Calculated properties

| compound | space group | case | functional | remark | result |
|---|---|---|---|---|---|
| 4H-SiC | - | defect pair of a F interstitial defect and a substitutional Al impurity at the Si site (F_i–Al_Si), hexagonal Si site, spin moment 0 μB in charge state 0 and 1 μB in charge state -1, metastable in charge state 0 | r²SCAN | a lower electronic state was found; one charge is never the lowest (negative U); the carrier changes its orbital on the way; one vibration describes it poorly; from an extrapolated curve; such barriers missed their lab check, and real ones can be far lower | electron capture barrier E_b (classical, CCD, initial charge state q = 0) 0.97 eV |
| α-quartz SiO2 | P3_221 | defect pair of a substitutional Hf impurity at the Si site and a substitutional Hf impurity at the Si site (Hf_Si–Hf_Si), lowest-energy configuration for each charge state | r²SCAN | the pair may not be bound; one charge would lose its carrier to a band; not checked against measurements | (+/0) level relative to the valence band maximum -0.15 eV |
| dissociation of adsorbed SiHCl3 into SiHCl2* and Cl* on the Co/Si-terminated (100) surface of CoSi at a Cl precoverage of 8.5 nm⁻² | - | cell cross-section 1.17 nm^2 | harmonic transition-state theory on optB88-vdW//rev-vdW-DF2 | the same calculation in rev-vdW-DF2 missed its lab check on clean surfaces' barriers; the saddle has no imaginary mode on a rigid slab; the layer rearranges into a higher form than its reference, and a lower one may exist; any barrier to entering the layer is left out | log10 of the reactive sticking probability at 300 °C, assuming no blocking by the layer -28.4 |
| bare α-Al2O3(0001) | - | C atom (bonded to 2 H, N and C; 2.9 Å above the adsorbate-free surface's top heavy atom; one of 4 alike) of intact adsorbed Ta(NtBu)(NEt2)3, coverage 0.73 per nm² | r2SCAN ΔSCF on r2SCAN+rVV10 geometries | not checked against measurements; partly dissociated, with a bond stretched by over 18% | core-level C 1s binding-energy shift (relative to C bonded to 2 H, N and C in gaseous Ta(NtBu)(NEt2)3, a mean over 6 such atoms) -0.50 eV; initial-state part of the C 1s shift (relative to C bonded to 2 H, N and C in gaseous Ta(NtBu)(NEt2)3, a mean over 6 such atoms) 0.31 eV; final-state (screening) part of the C 1s shift (relative to C bonded to 2 H, N and C in gaseous Ta(NtBu)(NEt2)3, a mean over 6 such atoms) -0.81 eV |
| α-AlF3(11-20) | - | ligand transfer F* + AlCl(CH3)2 → Cl* + AlF(CH3)2, which hands Cl to a top Al atom (originally bonded to 5 F), 1.39 nm² cell | r2SCAN+rVV10 | - | difference in zero-point energy between the transition state and the adsorbed state (TS minus adsorbed) -0.01 eV; ZPE(TS) − ZPE(separated reactants) 0.05 eV; ZPE correction to the adsorption energy before reaction 0.07 eV; zero-point energy correction to the reaction energy, from separated reactants to separated products -0.01 eV |
| dissociation SiH3Cl* → SiH2Cl* + H* on the mixed Ru/Si-terminated RuSi(110) surface (CsCl structure) precovered with 2.1 tmm per nm² | - | 0.97 nm² cell, tmm: trimethylenemethane | rev-vdW-DF2 | this method missed its lab check on clean surfaces' barriers; it may split as it lands | transition-state energy relative to the adsorbed reactant 0.30 eV |
| HfO2 | Pca2_1 | defect pair of the O vacancy and a substitutional F impurity at the O site (V_O–F_O), q = 0, S = 1/2, 3-fold and 4-fold coordinated O sites with mean Hf–O distances of 2.10 and 2.18 Å, approximate C1 symmetry | r2SCAN on HSE06 geometries | the electron may be partly the host's own | total spin population on the F atoms 0.05 electrons; total spin population on the Hf atoms 0.69 electrons; total spin population on the O atoms 0.26 electrons |
| HF2⁻ attack with Si–N bond breaking at the Si(NH2)2-NH site of a Si(NH2)2NH(SiH2NH)3 ring cluster representing silicon nitride in aqueous medium | - | explicit solvation by 3 further H2O, 1 mol dm⁻³ etchant, by an associative mechanism | ωB97M-V/SMD//B3LYP-D4 | this method missed its lab check; the change with temperature is unreliable; probably overstates the barrier, as another protonated group would leave first; ωB97M-V's Si-N barriers are far below those from measured etch rates | effective activation Gibbs energy at 80 °C (maximum rise above the lowest preceding minimum, reactants included) 64.9 kJ mol⁻¹; log10 of the Eyring rate constant per bond (s⁻¹) at 80 °C and 1 M etchant 3.3 |
| CaMgSi2O6 with an amorphous structure | - | one N2 molecule, at one cell's bottleneck, in a ring of 2 Mg, 4 Si and 6 O atoms, centred 1.74 Å from the nearest atom of the undisturbed glass, closest contact N to Mg 2.38 Å, at the transition state | r2SCAN+rVV10 | a learned potential made the glass; bonds of the glass change | sum of the net Bader charges of the molecule's atoms -0.13 e; bond distance within the molecule 1.115 Å; maximum displacement magnitude among the glass matrix atoms 0.96 Å; strain energy stored in the glass 0.76 eV |
| Hf0.5Zr0.5O2, tetragonal, S.G. P42/nmc, cation sites 3.12% Ge and 3.12% Ce | - | fully relaxed, single Hf15Zr15GeCeO64 SQS | HSE06 | not checked against measurements | direction-averaged optical permittivity 4.61 |
| Ta | Im-3m | Os migration by the vacancy mechanism, on Ta's site, paired with a vacancy of Ta | optB86b-vdW on r2SCAN geometries | the same calculation in r2SCAN missed its lab check on differences between solutes | activation energy of diffusion with equilibrium vacancies 5.04 eV; Q at fixed vacancy concentration 1.85 eV |
| hydroxyl-terminated hexagonal La2O3(0001) with a surface OH density of 10.0 nm⁻² | - | C atom (in C5H7O2; bonded to H and 2 C) of reacted acetylacetone (enol) (split into C5H7O2 (on La) and H (on O)), adsorption density 0.83 nm⁻² | r2SCAN+rVV10 | one of several forms of this termination; the surface is metastable, as it has a lower form; other products may be lower | C-H bond distance 1.08 Å; lower end of the C–C bond-length range 1.40 Å; largest bonded C–C distance 1.42 Å; height along the surface normal, measured from the adsorbate-free slab's topmost heavy atom 2.3 Å |
| gaseous Zn(OH) | - | name: hydroxozinc | binary-encounter-Bethe (BEB) theory on G0W0 levels//ωB97X-D3(BJ) | not checked against measurements | total ionization cross section at an incident electron energy of 10 eV 0.146 Å²; total ionization cross section at an incident electron energy of 12 eV 0.458 Å²; total ionization cross section at an incident electron energy of 15 eV 1.10 Å²; total ionization cross section at an incident electron energy of 20 eV 2.13 Å²; total ionization cross section at an incident electron energy of 30 eV 3.60 Å²; total ionization cross section at an incident electron energy of 50 eV 4.95 Å² |
| AlN | - | defect pair of the N vacancy and a substitutional Zn impurity at the Al site (V_N–Zn_Al), total magnetic moment 1 μB for q = -1 and 0 μB for q = -2 | HSE06 + one-dimensional multiphonon theory | such values missed their lab check badly, and real capture can be far faster | electron capture cross-section σ_n at room temperature via direct multiphonon emission, defect charge q = -1 before capture 9.7e-20 cm²; electron capture cross-section σ_n at 150 K via direct multiphonon emission, defect charge q = -1 before capture 6.4e-21 cm²; electron capture cross-section σ_n at 450 K via direct multiphonon emission, defect charge q = -1 before capture 3.9e-19 cm²; direct multiphonon electron capture coefficient at room temperature for the defect in charge state -1 2.1e-12 cm³/s; activation energy of the electron capture cross-section near 300 K, charge state -1 0.10 eV |
| the reaction SiICH3* → SiCH3* + I* on Si/Ti-terminated C54-TiSi2(131) (axes a < b < c) | - | - | optB88-vdW//rev-vdW-DF2 | the same calculation in rev-vdW-DF2 missed its lab check | transition-state energy relative to the adsorbed reactant 0.08 eV |
| Zr-doped Zn2SnO4 (P4122), 12.5% Zr_Zn, 3.1×10²¹ cm⁻³ | - | ordered neutral dopants, site CN = 4 (O neighbors), undoped-host lattice (r2SCAN), site sym. 1, w/o SOC | HSE06 on r2SCAN geometries | not checked against measurements; the host is distorted throughout the cell; another form is close in energy, and other methods may prefer it | energy of the lowest VBM-derived level in the doped crystal relative to the undoped VBM -0.179 eV; VBM spectral weight (lowest split component) 12 %; doping-induced shift of the second-lowest sublevel of the split valence band edge -0.115 eV; spectral weight of the second-lowest VBM-derived level 12 %; doping-induced shift of the third-lowest split valence band edge level -0.048 eV; spectral weight of level 3 (third-lowest in energy) of the split valence band edge 29 % |
| SiBrCl2* → SiCl2* + Br* on the Sc/Si-terminated ScSi(010) surface (lattice constants c < a < b) | - | - | optB88-vdW//rev-vdW-DF2 | not checked against measurements | reaction energy at infinite separation of the adsorbed species -1.29 eV |
| atomic H adsorbed on Si-terminated tetragonal WSi2(112) precovered with 16.9 F per nm² | - | 1.24 nm² cell | RPBE//rev-vdW-DF2 | the same calculation in rev-vdW-DF2 missed its lab check on clean surfaces; the surface itself rearranges; the layer rearranges into a lower form than its reference; the layer has a lower arrangement that the search missed; may include a further rebuilding of the surface | ΔE_form, H2(g) reference -0.13 eV; change in adsorption energy relative to the clean surface (positive = weaker binding) 0.39 eV |
| water attack on the SiF2-NH Si-N bond of the cyclic silicon nitride cluster SiF2NH(SiH2NH) in aqueous solution | - | neat H₂O, associative path, 3 added explicit H₂O | r2SCAN-D4/SMD//B3LYP-D4 | this method missed its lab check; ωB97M-V's Si-N barriers are far below those from measured etch rates | effective activation Gibbs energy at 25 °C (maximum rise above the lowest preceding minimum, reactants included) 23.7 kJ mol⁻¹; per-bond log10 TST rate (rate in s⁻¹) in water alone at T = 25 °C 8.6 |
| cubic Sc2O3 | Ia-3 | substitutional Pd impurity at the Sc site (Pd_Sc), Wyckoff site 8a, coordination number 6 with O ligands, mean distance 2.12 Å, each chemical potential equal to the energy per atom of the pure element | rev-vdW-DF2 with HSE06 band edges | not checked against measurements | defect formation enthalpy with the Fermi energy at midgap 8.86 eV; stable charge state q at midgap E_F 0.00 e |
| scandium and tungsten co-doped HfO2, antipolar orthorhombic phase (Pbca), at 6.25% and 3.12% of cation sites, respectively | - | fully relaxed, single Hf29Sc2WO64 SQS | r2SCAN+rVV10 | - | effective coordination number (ECN) of Sc 6.8; average bond length of Sc 2.163 Å; effective coordination number (ECN) of Hf 6.8; average bond length of Hf 2.131 Å; effective coordination number (ECN) of W 6.6; average bond length of W 1.983 Å |
| subsurface O interstitial at the Si-terminated IrSi(011) surface | - | b shortest, c longest (b < a < c), O layer of 10.2 nm⁻², 8 per cell, least tightly bound atom in the most stable site at depth ≤ 2.15 Å, with the others still on the surface | r2SCAN+rVV10 on rescaled rev-vdW-DF2 geometries | the same calculation in rev-vdW-DF2 missed its lab check on pure metals; the layer reconstructs the surface, and other reconstructions may be lower; a whole plane shifted sideways, so it may depend on the slab's size | ΔE relative to on-surface O 1.23 eV |
| GaAs | - | defect pair of the As vacancy and a substitutional Zn impurity at the Ga site (V_As–Zn_Ga), total magnetic moment 0 μB for q = +2 and 1 μB for q = +1 | HSE06 + one-dimensional multiphonon theory | one charge is never the lowest (negative U); such values missed their lab check badly, and real capture can be far faster | hole-capture cross section of the +1 charge state at room temperature, direct multiphonon process 6.7e-16 cm²; hole-capture cross section of the +1 charge state at 150 K, direct multiphonon process 5.4e-16 cm²; hole-capture cross section of the +1 charge state at 450 K, direct multiphonon process 6.6e-16 cm²; hole capture coefficient C_p at room temperature by direct multiphonon capture, initial charge state +1 1e-08 cm³/s; E_a of the hole-capture cross-section σ_p(T) around 300 K (initial charge state q = +1) 0.00 eV |
| Ti on W's site in free-standing monolayer WS2 (2H) under 2% biaxial tension | - | - | HSE06 | such sites, shapes and spins missed their lab check | d(Ti–S) to the nearest neighbour at q = -1 2.43 Å; Bader charge of Ti for the defect in charge state -1 1.71 e; net spin polarization N_↑ − N_↓ in the -2 charge state 0.0 μB; d(Ti–S) to the nearest neighbour at q = -2 2.42 Å; Bader charge of Ti for the defect in charge state -2 1.71 e |
| a single Al adatom at a close-packed step of W(110) | - | - | transition-state theory on PBEsol with r2SCAN+rVV10's prefactor | the same calculation in r2SCAN+rVV10 missed its lab check on barriers | ledge-diffusion hop rate per path along the step bottom at 25 °C 11000 s⁻¹; ledge-diffusion hop rate per path along the step bottom at 100 °C 590000 s⁻¹; ledge-diffusion hop rate per path along the step bottom at 250 °C 5.7e+07 s⁻¹; ledge-diffusion hop rate per path along the step bottom at 400 °C 7.2e+08 s⁻¹ |
| Si(100)-(2×1), with one NH2 and one H on each dimer, and every NH2 on the same side of the row | - | etch step (*Si)2(*SiH)Si(NH2) + HF(g) + H2O(g) → (*Si)2SiF(NH2) + *SiH2 + H2O(g) (HF breaking the Si-Si dimer bond, with H2O as the proton's relay), 1.18 nm² cell | r2SCAN+rVV10 | this method missed its lab check on barriers | E(TS) − E(adsorbed reactants) 2.05 eV |
| platinum adatom on rhodium (111) | - | - | transition-state theory on RPBE with PBEsol's prefactor | the same calculation in r2SCAN+rVV10 missed its lab check on barriers; only a scale, as the barrier is under 3 kT | hopping rate per path in the easiest direction at 400 °C 7.5e+10 s⁻¹ |
| gaseous YCl2(NHtBu) | - | name: (tert-butylamido)dichloroyttrium | binary-encounter-Bethe (BEB) theory on G0W0 levels//ωB97X-D3(BJ) | not checked against measurements | total ionization cross section at an incident electron energy of 10 eV 0.135 Å²; total ionization cross section at an incident electron energy of 12 eV 0.836 Å²; total ionization cross section at an incident electron energy of 15 eV 4.12 Å²; total ionization cross section at an incident electron energy of 20 eV 10.1 Å²; total ionization cross section at an incident electron energy of 30 eV 18.1 Å²; total ionization cross section at an incident electron energy of 50 eV 24.5 Å² |
| clean Si(001)-2×1, strained by +3.0% in its plane | - | neutral Sb atom on Si's site, 2.51 nm² cell | r2SCAN+rVV10 | this method missed its lab check; a bare dimer is flat rather than buckled in some state; a structure isn't fully relaxed; on this stretched face a flat dimer may be lower; the reference has a trapped carrier, so it depends on that one's depth | energy change on moving the atom from the ninth layer to the top layer -1.50 eV; E_seg(9→3), site below a dimer row, negative = favourable -0.08 eV |
| N_O defect near the interface between amorphous Al2O3 and the amorphous InGaZnO4 beneath it | - | interface 2, depth 5.2 Å into a-Al2O3, 3 aluminum neighbors | r²SCAN | one site in one model; one charge is only metastable; a nearby site is lower; a lower state of another sort isn't counted; includes a wider rearrangement of the stack; not converged with the cell's size; an unsure charge correction; the same calculation in HSE06 missed its lab check | trap energy E_T − E_V for the +4/+3 transition, with respect to the a-InGaZnO4 valence band 2.12 eV |
| amorphous Ga-Zn-O with Ga:Zn = 1:5 | - | O atom (bonded to 1 Ga and 3 Zn; 2.72 Å from the defect) at an O vacancy holding one H (charge +1; as H on metal; the missing O was bonded to 1 Ga and 2 Zn; nearest metals Zn at 1.7 Å, Zn at 1.9 Å, Ga at 2.4 Å, Zn at 2.8 Å and Zn at 2.8 Å) | LAK on r2SCAN geometries | such values missed their lab check; a learned potential made the glass | NQCC C_Q for ¹⁷O -2.55 MHz |
| La,Gd-codoped m-Hf0.5Zr0.5O2 (P21/c), 3.12% La and 3.12% Gd per cation site, compensating V_O on 1.56% of O sites | - | fully relaxed, single Hf15Zr15LaGdO63 SQS | HSE06 on r2SCAN+rVV10 geometries | not checked against measurements; 4f levels left out | highest occupied energy level vs. that of the polar Pca2_1 polymorph, aligned on the anions 0.02 eV; conduction band edge relative to that of the polar Pca21 phase, with levels aligned at the anions 0.15 eV |